DFT results

[rev-vdW-DF2] N2O adsorbed on Mo(110) precovered with 1.7 C6H6 per nm², 1.75 nm² cell (remark: an adsorbed state may be short-lived; it may split as it lands): shortest N–Mo bond length between adsorbate and surface = 2.01 Å, shortest O–Mo bond length between adsorbate and surface = 2.06 Å, N-N bond length of the adsorbed species = 1.33 Å, N-O bond length of the adsorbed species = 1.51 Å